{"formula": "ZnSnGeO5", "sg": "C2/c", "xc": "RS-DDH", "theoretical band gap [eV]": 4.59}
{"formula": "C7H9NO2Se", "sg": "P1", "case": "under uniaxial strain of +2.4% in the [001] direction", "xc": "r2SCAN+D3(BJ)", "remark": "doubtful: the cell isn't fully relaxed", "theoretical band gap [eV]": 4.37}